Calculated properties

[GGA-PBEsol] ordered MgSi₀.₇₅Ge₀.₂₅N₂ in P1, triclinic: volume = 10.9 Å³/atom
[MACE-MPA-0 (machine-learned potential)] VPtGa in P-62m: volume = 14.7 Å³/atom